First-principles data

Crystal; Case; Theory; Remark; Result
amorphous SiO2 surface with an OH density of 4.1 nm⁻²; "reaction C3H9Si* + H2 → C3H10Si + H* at a full inhibitor layer of (dimethylamino)trimethylsilane (bound by SiMe3(NMe2) + H* → SiC3H9* + C2H7N; 2.8 per nm²), 1.45 nm² of surface per supercell"; r2SCAN+rVV10; "one patch of a glass that a learned potential made; the slab has a lower form"; length of the new H-O bond in the product 0.96 Å
amorphous Al2O3 surface with an OH density of 7.2 nm⁻²; "reaction Hthd → thd* + H* (by O-H scission; Hthd = 2,2,6,6-tetramethyl-3,5-heptanedione (enol)), 2.22 nm² of surface per supercell"; r2SCAN+rVV10; "one patch of a glass that a learned potential made; the slab has a lower form"; "length of the new H-O bond in the product 1.05 Å; length of the new O-Al bond in the product 1.91 Å"
β-Si3N4(0001) with 6.0 × 10¹⁴ cm⁻² OH and 6.0 × 10¹⁴ cm⁻² NH; "reaction C3H9Si* + H2O → C3H10OSi + H* at a full inhibitor layer of (dimethylamino)trimethylsilane (bound by SiMe3(NMe2) + H* → SiC3H9* + C2H7N; 2.0 per nm²), 1.50 nm² of surface per supercell"; r2SCAN+rVV10; the slab has a lower form; length of the new H-O bond in the product 0.97 Å
amorphous HfO2 with 6.7 OH per nm², carrying the product of O-H* + RuO4 → O-RuO3(OH)*; reaction RuO3(OH)* + H2 → RuHO2(OH)2*, 1.19 nm² of surface per supercell; r2SCAN+rVV10; "one patch of a glass that a learned potential made; other bonds change too"; "length of the new H-O bond in the product 0.97 Å; length of the new Ru-H bond in the product 1.59 Å"
amorphous Si2N2O slab bearing NH2 (1.7 nm⁻²), OH (3.4 nm⁻²) and NH (3.4 nm⁻²); reaction O-H* + RuO4 → O-RuO3(OH)*, 1.18 nm² of surface per supercell; r2SCAN+rVV10; "its edge-sharing tetrahedra may be unusually reactive; one patch of a glass that a learned potential made; the slab has a lower form"; "length of the new H-O bond in the product 0.97 Å; length of the new Ru-O bond in the product 1.95 Å"
hydroxylated hexagonal La2O3(0001) slab with a surface OH concentration of 10.0 nm⁻²; "reaction BuSH → SBu* + H* (by S-H scission; BuSH = butanethiol), 1.20 nm² of surface per supercell"; r2SCAN+rVV10; "the slab has a lower form; the surface has many forms, and lower ones may exist"; "length of the new H-O bond in the product 0.99 Å; length of the new S-La bond in the product 3.19 Å"
OH-covered Cu2O(100) (5.6 bridging OH per nm²), a model for native Cu oxide; "reaction BuPO3H2 → O2P(OH)Bu* + H* (by O-H scission; BuPO3H2 = butylphosphonic acid), 1.43 nm² of surface per supercell"; r2SCAN+rVV10; -; "length of the new H-O bond in the product 0.99 Å; length of the new O-Cu bond in the product 1.93 Å"
amorphous WO3 with 4.1 OH per nm² (a model of tungsten's native oxide); "reaction C4H9S* → C4H8 + S* + H* at a full inhibitor layer of butanethiol (bound by BuSH + OH* → C4H9S* + H2O; 4.1 per nm²), 1.46 nm² cell"; r2SCAN+rVV10; one patch of a glass that a learned potential made; length of the new H-O bond in the product 0.96 Å
(110)-oriented Mo with a (2×1) superstructure of O in threefold hollows (one O per two surface Mo atoms); "reaction BuSH → SBu* + H* (by S-H scission, with the H going to the surface's O; BuSH = butanethiol), 1.12 nm² of surface per supercell"; r2SCAN+rVV10; -; length of the new H-O bond in the product 0.96 Å
hydroxylated monoclinic ZrO2(-111), with 4.5 bridging OH per nm², carrying the product of O-H* + Ru(EtCp)2 → O-Ru(EtCp)* + EtCpH; reaction Ru(EtCp)* + H2 → RuH(EtCp)* + H* (with that H on an atom that held the fragment), 1.33 nm² of surface per supercell; r2SCAN+rVV10; the precursor's own reaction is doubtful; "length of the new H-O bond in the product 0.97 Å; length of the new Ru-H bond in the product 1.64 Å"
amorphous TiO2 surface with an OH density of 4.1 nm⁻²; "reaction C2H5O* → C2H4 + O* + H* at a full inhibitor layer of ethanol (bound by EtOH + OH* → C2H5O* + H2O; 4.1 per nm²), 1.46 nm² of surface per supercell"; r2SCAN+rVV10; one patch of a glass that a learned potential made; length of the new H-O bond in the product 0.97 Å